First-principles data

Q: What does HSE06 hybrid DFT give for Rh4Ni3PtGe4 in P-43m?
A: The electronic density of states near the Fermi level (within about 0.4 eV) is 0.348 states/eV per atom, the VRH shear modulus G is 62.73 GPa, the polycrystalline Young's modulus (Hill) is 169.7 GPa, the frequency of the highest optical mode at Γ in the computed cell is 294.4 cm⁻¹, the ΔH_mix relative to RhPtGe (F-43m) and RhNiGe (F-43m) is 11.43 meV/atom and the VRH Poisson's ratio is 0.353.

Q: What does DFT (PBEsol) give for a Ni(Si) center (site 2 of 2) in trigonal palladium silicide in No. 157 (1 in 9) (remark: doubtful: the result may have an error that comes from the set-up or the analysis)?
A: The average distance from the impurity site to the 9 nearest atoms is 2.602 Å.

Task: estimate the rVV10 result for HfZrTi2S8 in C2/m.
Answer: atomic volume 21.3 Å³ per atom

Task: estimate the DFT (PBEsol) result for a V(Sn)^× center in monoclinic Cu2SeSnTe3Zn in No. 8 (32-atom cell, from the pure elements).
Answer: defect formation energy 2.08 eV

Task: estimate the r2SCAN meta-GGA result for tetragonal GaPdRhZn in No. 99.
Answer: electronic density of states near the Fermi level (within about 0.2 eV) 0.311 states/eV per atom and Fermi velocity averaged over the Fermi surface 6.138 10⁵ m/s

Task: estimate the HISS result for a (010) slab of orthorhombic rubidium triiodide in No. 62 (13.1 Å film) (remark: doubtful: it includes the strain energy of another functional's geometry).
Answer: surface energy per unit area 0.05 J/m2

Q: What does revTPSS give for Cu2Au7 in P-31m?
A: The electronic density of states near the Fermi level (within about 0.4 eV) is 0.270 states/eV per atom.

Task: estimate the DFT (PBEsol) result for a (10-10) film of Zr2NiZn3 (about 9 Å thick (on the ordered crystal's own axes), with Li for the outermost Zn).
Answer: magnetic moment 0.20 μ_B/atom